{"compound": "V9Te8", "space_group": "P1", "system": "Bi substituting for V (site 1 of 9), 1 in 18", "method": "r²SCAN", "remark": "doubtful", "a [Å]": 7.514, "unit-cell edge length b [Å]": 7.522, "c [Å]": 7.939, "average distance from the dopant site to its 8 nearest neighbors [Å]": 3.058, "volumetric strain based on volume per atom [%]": 15.49}
{"compound": "Cu₄Rh", "space_group": "I4/m, tetragonal", "method": "r²SCAN", "c [Å]": 3.683}
{"compound": "La₃Ba", "space_group": "P4/mmm, tetragonal", "system": "(110) facet, d_slab = 7.9 Å", "method": "r2SCAN+SOC", "calculated energy gap [eV]": 0.00}
{"compound": "ZnAu₄", "space_group": "R3̄m, rhombohedral", "system": "(101̄1) facet, d_slab = 5.0 Å", "method": "HISS", "D(E) averaged from about 0.2 eV below to about 0.2 eV above EF [states/eV per atom]": 0.254}
{"compound": "Ga₅CoRh₄", "space_group": "P4/mmm, tetragonal", "method": "GGA-PBEsol", "lowest ω_opt(Γ) (< 0 if imaginary) [cm⁻¹]": 54.10}
{"compound": "RuCuAl4", "system": "(100) film, about 12 Å thick, with In for the outermost Al", "method": "GGA-PBEsol", "remark": "doubtful", "D(E) averaged from about 0.2 eV below to about 0.2 eV above EF [states/eV per atom]": 0.435}
{"compound": "UY₆O₁₂", "space_group": "R3̄, rhombohedral", "method": "OFR2", "calculated largest spacing between adjacent energy levels near the Fermi level [eV]": 1.957, "calculated occupied-unoccupied gap [eV]": 1.957}
{"compound": "NiMnF₆", "space_group": "R3̄, rhombohedral", "system": "(112̄0) facet, d_slab = 7.4 Å", "method": "GGA-PBEsol", "calculated energy gap [eV]": 0.00}
{"compound": "Ti2Sn", "space_group": "P63/mmc", "system": "Nb substituting for Ti (14-fold site), 1 in 24", "method": "vdW-DF2", "remark": "doubtful: it includes the strain energy of another functional's geometry", "substitution energy [eV]": 0.21}
{"compound": "Sr4Ir2CoPt", "space_group": "Pm", "method": "PBEsol+DMFT", "highest long-lived on-site d-electron moment in the paramagnetic (PM) phase [μ_B]": 1.081, "largest equal-time local magnetic moment of any d shell [μ_B]": 1.627, "quasiparticle mass renormalisation": 2.225}
{"compound": "Sn₂Ir₂Zn", "space_group": "P3̄m1, trigonal", "system": "neutral Cᵢ, 30-atom supercell", "method": "r2SCAN-L", "D(E) averaged from about 0.4 eV below to about 0.4 eV above EF [states/eV per atom]": 0.305}
{"compound": "ordered Cd₀.₈Hg₀.₂Te", "space_group": "Cm, monoclinic", "method": "Stillinger-Weber (force field)", "bulk modulus K [GPa]": 43}
{"compound": "Rh₃IrCaSr", "space_group": "R3m, rhombohedral", "method": "PBEsol+DMFT", "highest long-lived on-site d-electron moment in the paramagnetic (PM) phase [μ_B]": 0.120, "largest equal-time local magnetic moment of any d shell [μ_B]": 1.171, "quasiparticle mass renormalisation": 1.161}
{"compound": "AgC₄N₃", "space_group": "Ima2, orthorhombic", "system": "Ge_C (site 3 of 3), 1/32 substitution", "method": "r²SCAN", "calculated largest spacing between adjacent energy levels near the Fermi level [eV]": 1.861, "calculated occupied-unoccupied gap [eV]": 1.031}
{"compound": "AlAu₂Ti₅", "space_group": "I4/mmm, tetragonal", "system": "neutral V_Au, 32-atom supercell, elemental reference states", "method": "r²SCAN", "defect formation enthalpy ΔHf [eV]": 2.12}
{"compound": "Ni₄Fe₃", "space_group": "Immm, orthorhombic", "system": "(010) facet, d_slab = 8.8 Å", "method": "GGA-PBEsol", "surface energy σ [J/m²]": 2.85}